r2SCAN run on KTiF2Cl2 (P4/mmm) finished: formation energy from the elements = -2.8 eV per atom
r2SCAN run on orthorhombic ordered Mg0.25Zn0.75S0.25Te0.75 (Pmm2, orthorhombic) finished: formation energy from the elements = -0.7 eV per atom
GAM run on Hf5TiSn2 (I4/mmm) finished: formation energy from the elements = -0.2 eV per atom
BLYP run on rhombohedral NaIrF6 (R-3, rhombohedral) finished: formation energy from the elements = -2.1 eV per atom
r2SCAN run on NaSnSb (R3m) finished: formation energy from the elements = -0.3 eV per atom
PET-MAD-S 1.6 (machine-learned potential) run on Zn4HgS5 (R3m) finished: formation energy from the elements = -0.8 eV per atom
PET-MAD-S 1.6 (machine-learned potential) run on tetragonal ordered Zr0.5Hf0.5GeSb (P4mm, tetragonal) finished: formation energy from the elements = -0.6 eV per atom
r2SCAN run on orthorhombic Mg2GaSi (Amm2, orthorhombic) finished: formation energy from the elements = -0.1 eV per atom